First-principles data

Formula  System  Functional  Remark  Result
dissociative attachment of a free electron to an isolated BeF molecule producing Be and F⁻  -  ωB97M-V//ωB97X-D3(BJ)  not checked against measurements  minimum energy thermochemically required for the reaction at 0 K 2.34 eV
SiI3 + I channel of gas-phase SiI4 dissociation  -  r2SCAN-D4//ωB97X-D3(BJ)  not checked against measurements  D_0 2.65 eV
isolated S⁰–Ge⁰ atom pair  most stable electronic state found, plus sign indicates excess positive charge on the Ge side  scalar-relativistic r2SCAN  -  dipole moment at R = 1.1 Å -0.93 D; dipole moment at R = 1.2 Å -1.03 D; dipole moment at R = 1.3 Å -0.93 D; dipole moment at R = 1.4 Å -0.68 D; dipole moment at R = 1.5 Å -0.33 D; dipole moment at R = 1.6 Å 0.10 D
monoclinic HfO2 of space group P21/c doped with Sc at a 12.5% cation-site fraction and F at a 6.25% anion-site fraction  fully relaxed Hf28Sc4O60F4 supercell, one special quasi-random structure  r2SCAN  -  mean static relative permittivity at constant strain 16.9; smallest principal static relative permittivity, strain-clamped 14.4; intermediate principal static κ at fixed strain 17.7; largest principal static ε_r at constant strain 18.5